DFT results

The complex formed by a Ti-on-Si substitution and F in an interstitial position in 4H-SiC (4H polytype, charge 0, spin 1/2, on the quasi-cubic site of Si, about Cs symmetry, nucleus: C with 4 Si at 1.91 to 1.99 Å and 1 Ti at 2.20 Å, 2.2 Å from the atom with the most spin) was studied in HSE06 hybrid DFT (remark: this charge is never the stable one), where its isotropic ¹³C hyperfine coupling constant equals -7.69 MHz, its anisotropic ¹³C HFC A_aniso (A∥ = A_iso + 2A_aniso) equals 4.46 MHz, its spin density integrated over the atom's Voronoi cell equals 0.056 electrons, its N_s↑ − N_s↓ in the atom's PAW sphere equals -0.001 electrons and its site-projected net spin of p character (PAW sphere) equals 0.014 electrons.
The complex formed by a substitutional B atom and the C self-interstitial in cubic diamond (C) (charge 0, spin 1/2, about Cs symmetry, nucleus: C with 3 C at 1.53 to 1.55 Å and 1 B at 1.57 Å, 2.29 Å from the atom with the most spin, mean of 2 alike) was studied in DD-PBE0 on HSE06 geometries, where its isotropic ¹³C hyperfine coupling constant equals 33.0 MHz, its anisotropic ¹³C HFC A_aniso (A∥ = A_iso + 2A_aniso) equals 3.84 MHz and its spin density integrated over the atom's Voronoi cell equals 0.033 electrons.
Within r2SCAN on HSE06 geometries, the complex formed by a C-on-O substitution and a C-on-O substitution in ordered Hf0.5Zr0.5O2 (space group Pc) (polar orthorhombic phase, Hf and Zr in alternate (001) planes, charge +1, spin 1/2, on the O site with 2 Hf and 2 Zr at a mean 2.19 Å and the O site with 2 Hf and 2 Zr at a mean 2.19 Å, about C1 symmetry, nucleus: C with 1 C at 1.30 Å, 2 Zr at 2.27 to 2.32 Å and 2 Hf at 2.52 to 2.89 Å, part of the defect, 1.3 Å from the atom with the most spin) (remark: this charge is never the stable one; in a test radical the isotropic part was over 25% off the all-electron value) is found to have an isotropic ¹³C hyperfine coupling constant of 0.34 MHz and an anisotropic ¹³C HFC A_aniso (A∥ = A_iso + 2A_aniso) of 20.8 MHz.